First-principles data

When RbSnAs (#160) is calculated with WC, the reciprocal of the direction-averaged inverse hole effective mass is 0.216 m_0.
When ScInAl2N4 (#12) is calculated with HISS (remark: doubtful), the reciprocal of the direction-averaged inverse hole effective mass is 0.691 m_0.
When MgLu2HfO6 (#146) is calculated with r2SCAN (remark: doubtful), the reciprocal of the direction-averaged inverse hole effective mass is 1.383 m_0.
We ran LDA on Sr2ZrPbO6 (#6) and found that its reciprocal of the direction-averaged inverse hole effective mass is 2.585 m_0.
We ran revTPSS on In2Ge2ScGaS6 (#5) and found that its reciprocal of the direction-averaged inverse hole effective mass is 0.454 m_0.
We ran MN15-L on Pb4SSe2Te (#160) and found that its reciprocal of the direction-averaged inverse hole effective mass is 0.695 m_0.
We ran r2SCAN+rVV10+SOC on Sc3InS6 (R3) and found that its reciprocal of the direction-averaged inverse hole effective mass is 0.522 m_0.
We ran LDA on BeCu2Br4 (#121) and found that its reciprocal of the direction-averaged inverse hole effective mass is 1.058 m_0.
We ran HSE06 on K2PBr5 (I4mm) (remark: doubtful) and found that its reciprocal of the direction-averaged inverse hole effective mass is 1.659 m_0.
We ran optB88-vdW on WMo2S2Se4 (#8) and found that its reciprocal of the direction-averaged inverse hole effective mass is 0.890 m_0.
We ran r2SCAN on In6AlP7 (#160) and found that its reciprocal of the direction-averaged inverse hole effective mass is 0.215 m_0.
When BaBePH (#156) is calculated with PBEsol (remark: doubtful: two programs disagree under PBEsol), the reciprocal of the direction-averaged inverse hole effective mass is 1.564 m_0.
When Ag2SnS2Te (#36) is calculated with HSE06, the reciprocal of the direction-averaged inverse hole effective mass is 0.296 m_0.
We ran r2SCAN+D3(BJ)-ATM on sulfurous oxychloride (#11) and found that its reciprocal of the direction-averaged inverse hole effective mass is 2.962 m_0.
When KLiPdO2 (#12) is calculated with TASK (remark: doubtful), the reciprocal of the direction-averaged inverse hole effective mass is 2.611 m_0.
When Be2SbN3 (#36) is calculated with PBEsol, the reciprocal of the direction-averaged inverse hole effective mass is 0.543 m_0, the Voigt–Reuss–Hill shear modulus is 117.1 GPa, the Young's modulus (Voigt–Reuss–Hill average) is 286.1 GPa, the Poisson's ratio (Voigt–Reuss–Hill average) is 0.222 and the longitudinal wave velocity of the polycrystalline aggregate is 7.923 km/s.
When CaAgSCl (#160) is calculated with rVV10 (remark: doubtful), the reciprocal of the direction-averaged inverse hole effective mass is 0.974 m_0.
We ran optB88-vdW+U on HfTiN2O (#107) (remark: doubtful) and found that its reciprocal of the direction-averaged inverse hole effective mass is 0.578 m_0.
When CaAl2B2O7 (#155) is calculated with PBEsol (remark: doubtful), the reciprocal of the direction-averaged inverse hole effective mass is 4.404 m_0.
When PbZrP2O8 (#164) is calculated with PBEsol (remark: doubtful), the reciprocal of the direction-averaged inverse hole effective mass is 4.165 m_0.
We ran r2SCAN on Ga2SSe2 (Imm2) and found that its reciprocal of the direction-averaged inverse hole effective mass is 1.117 m_0.
We ran OFR2 on GaBrI2 (C2/m) (remark: doubtful) and found that its reciprocal of the direction-averaged inverse hole effective mass is 1.868 m_0.
We ran LDA on Mg5Se3Te2 (#160) and found that its reciprocal of the direction-averaged inverse hole effective mass is 0.466 m_0.
When Sr4AsBiO (#107) is calculated with r2SCAN (remark: doubtful), the reciprocal of the direction-averaged inverse hole effective mass is 0.328 m_0.